| compound | system | measured | method | calculated energy band gap [eV] |
|---|---|---|---|---|
| orthorhombic chromium monoboride | biaxially strained by +0.8% in the (001) plane | unstrained CrB (orthorhombic, Bf type, Cmcm): band gap 0 eV (metallic, no gap) | DFT (PBEsol) | 0.0 |